## gas-phase EI fragmentation pathway ZnClI + e⁻ → ZnI + Cl⁺ + 2e⁻
PBE0-D3(BJ)//ωB97X-D3(BJ) results
remark: not checked against measurements
thermochemical threshold energy at 0 K: 17.22 eV

## gas-phase dissociative ionization e⁻ + SnMe4 → SnMe3⁺ + CH3 + 2 e⁻
ωB97M-V//ωB97X-D3(BJ) results
remark: not checked against measurements
thermochemical threshold energy at 0 K: 9.30 eV